Calculated properties

- o-HfO2 in Pca21, oxygen self-interstitial neighboring fluorine replacing oxygen: PBE0 (remark: F_O–O_i(-1) has rearranged away from the named sites) pairing energy (> 0 is attractive) for F_O^{•} + O_i′′ ⇌ (F_O–O_i)′ 1.10 eV
- monoclinic ZrO2, oxygen-site vacancy neighboring gallium replacing zirconium: HSE06 hybrid DFT pairing energy (> 0 is attractive) for EF at midgap 1.20 eV, pairing energy (> 0 is attractive) for EF at the CBM 1.37 eV, pairing energy (> 0 is attractive) for neutral pair from neutral constituents 3.87 eV
- theta-Al2O3 in C2/m, aluminum-site vacancy neighboring gallium replacing aluminum: r2SCAN meta-GGA pairing energy (> 0 is attractive) for Ga_Al^{×} + V_Al^{×} ⇌ (Ga_Al–V_Al)^{×} -0.19 eV, pairing energy (> 0 is attractive) for Ga_Al^{×} + V_Al′ ⇌ (Ga_Al–V_Al)′ -0.14 eV, pairing energy (> 0 is attractive) for Ga_Al^{×} + V_Al′′ ⇌ (Ga_Al–V_Al)′′ 0.14 eV
- α-quartz SiO2 in P3221, Al on Si's site next to interstitial K: HSE06 hybrid DFT pairing energy (> 0 is attractive) for EF at the VBM 0.33 eV, pairing energy (> 0 is attractive) for EF at midgap 1.27 eV, pairing energy (> 0 is attractive) for neutral pair from neutral constituents 7.42 eV